PbBAsO5 (P31), element: Pb
functional: r2SCAN, harmonic
root-mean-square displacement of Pb along one axis at 298 K by r2SCAN: 0.106 Å